{"formula": "non-crystalline InGaZnO4 carrying 6.9 OH per nm² of surface", "case": "C atom (in CH3Ga; bonded to 3 H and Ga) of the adsorbed product of the step O-H* + O-GaMe2* → (O)2GaMe* + CH4 (earlier: GaMe3 binds at O-H and loses Me as CH4), surface coverage 0.86 nm⁻²", "xc": "r²SCAN+rVV10", "remark": "one small patch, and a learned potential made the glass; the surface is metastable, as it has a lower form; the product may have lower forms", "length of the C–H bond [Å]": 1.09, "length of the C–Ga bond [Å]": 1.93, "height above the topmost non-hydrogen atom of the adsorbate-free surface [Å]": 2.6}
{"formula": "(101) surface of α-cristobalite SiO2 with a single-silanol density of 4.9 nm⁻²", "case": "C atom (in C3H8Si; bonded to 3 H and Si; one of 2 alike) of the adsorbed product of the step O-SiMe3* + H → O-SiMe2(CH2)* + H2 (earlier: SiMe3(NMe2) binds at O-H and loses NMe2 as HNMe2), surface coverage 0.61 nm⁻²", "xc": "r²SCAN+rVV10", "remark": "the product may have lower forms", "length of the C–H bond [Å]": 1.09, "length of the C–Si bond [Å]": 1.86, "height above the topmost non-hydrogen atom of the adsorbate-free surface [Å]": 1.7}
{"formula": "bare Si(100), with buckled dimers (p(2×2))", "case": "C atom (in CH3; bonded to 3 H, and to Si of the surface; one of 2 alike) of reacted InMe3 (split into CH3In (on Si) and 2 × CH3 (on Si)), coverage 0.85 per nm²", "xc": "r²SCAN+rVV10", "remark": "other products may be lower", "length of the C–H bond [Å]": 1.09, "C–Si bond length to the surface [Å]": 1.89, "height above the topmost non-hydrogen atom of the adsorbate-free surface [Å]": 1.5}
{"formula": "hydroxylated (0001) surface of hexagonal La2O3 with 10.0 OH groups per nm²", "case": "C atom (in CH3O3S; bonded to 3 H and S) of the adsorbed product of the step OH* + MeSO3H → O3SMe* + H2O, surface coverage 0.83 nm⁻²", "xc": "r²SCAN+rVV10", "remark": "one of several forms of this termination; the surface is metastable, as it has a lower form; the product may have lower forms", "length of the C–H bond [Å]": 1.09, "length of the C–S bond [Å]": 1.77, "height above the topmost non-hydrogen atom of the adsorbate-free surface [Å]": 2.6}
{"formula": "α-Al2O3 (0001) (hydroxylated, bridging OH: 15.3 nm⁻²)", "case": "C atom (in C4H12NSi; bonded to 3 H and C; one of 2 alike) of the adsorbed product of the step O-H* + SiH2(NEt2)2 → O-SiH2(NEt2)* + HNEt2, surface coverage 0.73 nm⁻²", "xc": "r²SCAN+rVV10", "remark": "the product may have lower forms", "length of the C–H bond [Å]": 1.09, "d_C-C [Å]": 1.52, "height above the topmost non-hydrogen atom of the adsorbate-free surface [Å]": 3.2}
{"formula": "clean (100)-oriented TiN surface", "case": "C atom (bonded to H and 2 C; one of 5 alike) of intact adsorbed aniline, surface coverage 0.86 nm⁻²", "xc": "r²SCAN+rVV10", "length of the C–H bond [Å]": 1.09, "d_C-C [Å]": 1.39, "height above the topmost non-hydrogen atom of the adsorbate-free surface [Å]": 2.9}
{"formula": "CoSi2(111) without adsorbates, its outer trilayer consisting of one Co plane between two Si planes", "case": "C atom (in C8H21N2Si; bonded to 3 H and C; one of 4 alike) of reacted SiH2(NEt2)2 (split into C8H21N2Si (on Co and Si) and H (on Co)), surface coverage 0.91 nm⁻²", "xc": "r²SCAN+rVV10", "remark": "other products may be lower", "length of the C–H bond [Å]": 1.09, "d_C-C [Å]": 1.52, "height above the topmost non-hydrogen atom of the adsorbate-free surface [Å]": 3.2}
{"formula": "beta-Si3N4", "sg": "P63/m", "case": "C on Si's site next to interstitial H, charge -1, Cs symmetry", "xc": "RPBE at r²SCAN's lattice", "remark": "the defect has a further local mode, which wasn't calculated", "bond length r(C–H) in the defect centre [Å]": 1.097}
{"formula": "clean NiSi(010) surface (indexed in Pnma with b as the shortest axis)", "case": "C atom (in CH3; bonded to 3 H, and to Si of the surface) of reacted AlMe3 (split into C2H6Al (on Ni and Si) and CH3 (on Si)), surface coverage 0.89 nm⁻²", "xc": "r²SCAN+rVV10", "remark": "the thin slab distorts; the surface is metastable, as it has a lower form; other products may be lower", "length of the C–H bond [Å]": 1.09, "C–Si bond length to the surface [Å]": 1.89, "height above the topmost non-hydrogen atom of the adsorbate-free surface [Å]": 2.0}
{"formula": "gaseous chloromethane (CH3Cl)", "case": "C atom (bonded to 3 H and Cl), isolated molecule", "xc": "r²SCAN+rVV10", "length of the C–H bond [Å]": 1.09, "length of the C–Cl bond [Å]": 1.78}
{"formula": "bare Mo(110)", "case": "C atom (in C2H6N; bonded to 3 H and N; one of 2 alike) of the adsorbed product of the step Hf(NMe2)4 → Hf(NMe2)3* + NMe2*, coverage 0.89 per nm²", "xc": "r²SCAN+rVV10", "remark": "the product may have lower forms", "length of the C–H bond [Å]": 1.10, "length of the C–N bond [Å]": 1.47, "height above the topmost non-hydrogen atom of the adsorbate-free surface [Å]": 2.8}
{"formula": "clean (100) surface of germanium with p(2×2) ordering of buckled dimers", "case": "C atom (bonded to 3 H and O) of intact adsorbed MeOH, surface coverage 0.78 nm⁻²", "xc": "r²SCAN+rVV10", "length of the C–H bond [Å]": 1.09, "length of the C–O bond [Å]": 1.45, "height above the topmost non-hydrogen atom of the adsorbate-free surface [Å]": 1.3}
{"formula": "clean (110)-oriented RuAl surface", "case": "C atom (in C3H9OSi; bonded to 3 H and Si; one of 3 alike) of reacted SiMe3(OMe) (split into C3H9OSi (on Al and Ru) and CH3 (on Al and Ru)), surface coverage 1.00 nm⁻²", "xc": "r²SCAN+rVV10", "remark": "other products may be lower", "length of the C–H bond [Å]": 1.09, "length of the C–Si bond [Å]": 1.86, "height above the topmost non-hydrogen atom of the adsorbate-free surface [Å]": 3.5}
{"formula": "hydroxylated monoclinic ZrO2(-111), with 4.5 bridging OH per nm²", "case": "C atom (in C6H17N2OZr; bonded to 3 H and C; one of 2 alike) of the adsorbed product of the step O-Zr(NEtMe)3* + H2O → O-Zr(NEtMe)2(OH)* + HNEtMe (earlier: Zr(NEtMe)4 binds at O-H and loses NEtMe as HNEtMe), coverage 0.75 per nm²", "xc": "r²SCAN+rVV10", "remark": "the product may have lower forms", "length of the C–H bond [Å]": 1.09, "d_C-C [Å]": 1.52, "height above the topmost non-hydrogen atom of the adsorbate-free surface [Å]": 3.6}
{"formula": "adsorbate-free W(110)", "case": "C atom (in C6H13S; bonded to 3 H and C) of reacted HexSH (split into C6H13S (on W) and H (on W)), surface coverage 0.88 nm⁻²", "xc": "r²SCAN+rVV10", "remark": "other products may be lower", "length of the C–H bond [Å]": 1.09, "d_C-C [Å]": 1.52, "height above the topmost non-hydrogen atom of the adsorbate-free surface [Å]": 3.8}
{"formula": "hydroxylated (001) surface of anatase TiO2 with 4.7 terminal OH groups per nm²", "case": "C atom (in C2H5S; bonded to 3 H and C) of the adsorbed product of the step OH* + EtSH → SEt* + H2O, surface coverage 0.78 nm⁻²", "xc": "r²SCAN+rVV10", "remark": "the real surface's full reconstruction is left out; the product may have lower forms", "length of the C–H bond [Å]": 1.09, "d_C-C [Å]": 1.52, "height above the topmost non-hydrogen atom of the adsorbate-free surface [Å]": 2.4}